Simulation summary

1. Ni₂K₃SbO₆ (#193): r2SCAN+U mean atomic volume 12.8 Å^3/atom
2. Si2P2O (P-3m1): r2SCAN+rVV10 shear modulus G 36 GPa, Young's modulus E 85 GPa
3. Ta₃Al₅La₂Sr₆O₂₄ (#166): r2SCAN meta-GGA calculated density 6.66 g/cm^3, E_hull (compound itself excluded from the hull) 22 meV/atom, cohesive energy Ec 6.63 eV/atom
4. Ta₃Se₂ (#139): DFT (PBEsol) K0 68 GPa
5. IrSr₂ (#225): r2SCAN+rVV10 calculated density 6.63 g/cm^3, cohesive energy Ec 3.90 eV/atom, DOS(EF) 1.012 per eV per atom
6. SnGaLaO₅ (#55), (110) slab: r2SCAN meta-GGA surface energy 1.31 J m-2
7. Ti₂CdO₅ (#63), (111) slab: r2SCAN meta-GGA surface energy 0.91 J m-2
8. Ta₂LiAsTe₂ (#194): r2SCAN meta-GGA formation energy -0.59 eV/atom